First-principles data

the dissociation of adsorbed MoO2Br2 into adsorbed MoO2Br and Br on H-precovered Mo(110) (10.7 H atoms per nm²) (1.12 nm² cell) was studied in optB88-vdW//rev-vdW-DF2 (remark: the same calculation in rev-vdW-DF2 missed its lab check on clean surfaces' barriers; it may split as it lands; the layer rearranges into a higher form than its reference, and a lower one may exist), where its E_TS − E_IS, with the adsorbed reactant as initial state equals 0.21 eV.
the reaction Ru(chd)(CO)3* → Ru(cyclo[CH2CHCHCHCHCH])(CO)3* + H* on Ru(0001) precovered with 10.1 O per nm² (1.59 nm² cell, chd: 1,3-cyclohexadiene) was studied in r2SCAN+rVV10//rev-vdW-DF2 (remark: the same calculation in rev-vdW-DF2 missed its lab check on clean surfaces' barriers), where its E_TS − E_IS, with the adsorbed reactant as initial state equals 1.86 eV, its E_TS − E(separately adsorbed products) equals 1.28 eV and its apparent activation energy relative to the gas-phase reactant equals -0.49 eV.